DFT results

Compound, Symmetry, Functional, Calculated lowest direct bandgap [eV]
KBa2Ta3O10, Amm2, DFT-HSE06, 3.80